First-principles data

When BaLaFeMoO6 in Amm2 is calculated with r²SCAN+U, the theoretical density is 6.71 g/cc.